Calculated properties

Q: What does HSE03 give for the (100) surface of RuCo2CuAl4 (I4/mmm) (7.9 Å film)?
A: The magnetization M is 0.29 μB per atom.